DFT results

We ran HSE on a Si dangling bond (backed by two O and one Si) with added Br near the interface of SiO2 on Si(001) (model 2) (0.9 Å deep in a-SiO2, measured from interface 1) (remark: one site in one model; its depth differs with its charge) and found that its net spin moment (charge state 0) is 0.00 μB, its length of the Br atom's shortest bond, to Si (charge state 0) is 2.244 Å and its intrinsic atomic orbital (IAO) charge of the Br atom (charge state 0) is -0.23 e.
We ran transition-state theory on r2SCAN+rVV10 with PBEsol's prefactor on an isolated Bi adatom at the B-type step (triangular microfacet) on Pd(111) (remark: this method missed its lab check on barriers; the slab's magnetism may be an artefact; only a scale, as the barrier is under 3 kT) and found that its rate per path of hopping on the terrace (250 °C) is 1.1e+11 s⁻¹ and its rate per path of hopping on the terrace (400 °C) is 1.9e+11 s⁻¹.
When the reaction O-La(C5H5)2* + H2O → O-La(C5H5)(OH)* + CpH (co-reactant's ligand exchange; following O-H* + LaCp3 → O-La(C5H5)2* + CpH; the grafted La is bonded to one O and two OH of the surface) on hydroxylated hexagonal La2O3(0001), with 10.0 OH per nm² (1.20 nm² cell) is calculated with rev-vdW-DF2//r2SCAN+rVV10 (remark: not checked against measurements; the reference surface relaxed to a lower form; the surface rearranged as it relaxed), the adsorption energy before reaction (negative if bound) is -0.91 eV, the reaction energy (from the separated reactants to the separated products) is 0.08 eV, the reaction energy (from the separated reactants to the adsorbed products, before desorption) is -0.42 eV and the desorption energy of the gaseous product is 0.50 eV.
We ran LAK on r2SCAN geometries on an O atom (bonded to 1 Ga and 2 Zn; 3.75 Å from the defect) at an O vacancy holding one H (charge +1; as H on metal; the missing O was bonded to 1 Ga and 2 Zn; nearest metals Ga at 1.8 Å, Zn at 1.9 Å, Zn at 2.6 Å, Zn at 3.4 Å and Ga at 3.4 Å) in amorphous Ga-Zn-O with Ga:Zn = 1:2 (remark: such values missed their lab check; a learned potential made the glass) and found that its quadrupole coupling C_Q of ¹⁷O is 4.48 MHz.
We ran harmonic transition-state theory on optB88-vdW//rev-vdW-DF2 on CNH2* dissociation into NH2* and C* on Si-terminated HfSi(210), cell axes b < c < a (remark: the same calculation in rev-vdW-DF2 missed its lab check on barriers; the surface itself rearranges) and found that its log10 of the backward rate constant in s⁻¹ (300 °C, per site at unit coverages) is 1.4.
We ran RPBE ΔSCF on r2SCAN+rVV10 geometries on a B atom (bonded to 4 H, and to 3 Ru of the surface) of intact adsorbed BH3 on Ru(0001), with a full layer of H in fcc hollows (coverage 0.99 per nm²) (remark: its lab check passed, but had no case like this; a bond of the surface opens) and found that its core-level B 1s binding energy (from the Fermi level, calibrated to one measured line) is 189.49 eV.
We ran r2SCAN on HSE06 geometries on a substitutional Ca impurity at the Ga site in wurtzite gallium mononitride (charge +1, spin 1, about Cs symmetry, nucleus: Ga with 4 N at 1.91 to 1.98 Å, 1.98 Å from the atom with the most spin, mean of 2 alike) and found that its quadrupole coupling eQVzz/h of ⁶⁹Ga is 19.3 MHz and its net spin on the atom (in its Voronoi cell) is -0.006 electrons.
We ran PBEsol on HSE06 geometries on a substitutional W impurity at the Hf site next to an O vacancy in monoclinic hafnium dioxide (P21/c) (charge -2, spin 1, on the O site with 3 Hf at a mean 2.08 Å, about C1 symmetry, nucleus: W with 4 O at 2.06 to 2.18 Å and 2 Hf at 2.75 to 2.77 Å, part of the defect and with the most spin) (remark: the ground state is unsure) and found that its net spin on the atom (in its Voronoi cell) is 1.143 electrons.
When an O atom (bonded to 1 In, 1 Ga and 2 Zn; 3.16 Å from the defect) at an O vacancy with one H 2.1 Å away (charge -1; as H on metal; the missing O was bonded to 1 Ga and 2 Zn; the metals nearest to the vacant site are Ga at 1.5 Å, Zn at 1.6 Å, Zn at 1.9 Å, Ga at 3.3 Å and Zn at 3.4 Å) in amorphous multicomponent oxide with In, Ga and Zn cations in a mole ratio of 1:1:4 is calculated with r²SCAN (remark: not checked against measurements; a learned potential made the glass; it may ionize in a larger cell; metals trap two of the electrons, and in HSE06 such forms are almost never as stable as charge +1; without the cell's charged background, about 0.2 eV higher per unit of positive charge; with the core hole its sign may differ), the initial-state O 1s binding-energy shift (relative to its element's mean in the defect-free film) is -0.29 eV and the initial-state O 1s binding-energy shift (relative to the same atom without the defect) is 0.04 eV.
We ran r2SCAN on HSE06 geometries on a substitutional S impurity at the C site next to a substitutional S impurity at the C site in 4H-carborundum (4H polytype, charge +1, spin 1/2, on the hexagonal site of C and the quasi-cubic site of C, about Cs symmetry, nucleus: Si with 4 C at 1.88 to 1.89 Å, 2.73 Å from the atom with the most spin, mean of 2 alike) and found that its net spin on the atom (in its Voronoi cell) is 0.053 electrons.
We ran r²SCAN on an O atom (of a hydroxyl; neighbours In at 2.23 Å (which has 6 O), In at 2.26 Å (5 O), In at 2.28 Å (5 O); H at 0.984 Å; 0.98 Å from the defect) at interstitial H (charge +1; as a hydroxyl; nearest metals In at 2.4 Å, In at 2.6 Å, Zn at 2.8 Å, In at 2.8 Å and In at 2.8 Å) in amorphous In-Zn-O with In:Zn = 5:1 (remark: such values missed their lab check; a learned potential made the glass) and found that its quadrupole coupling C_Q of ¹⁷O is -5.11 MHz and its field-gradient asymmetry η is 0.45.
When one S atom captured by the Ta monovacancy in tantalum(III) nitride (P-62m) (minimum-energy V_Ta site, local environment of S: 1 Ta, 3 N) is calculated with r²SCAN, the shortest S-Ta distance is 2.28 Å, the shortest S-N distance is 2.29 Å and the distance of S from the nearest ideal Ta site (a vacated one) is 0.71 Å.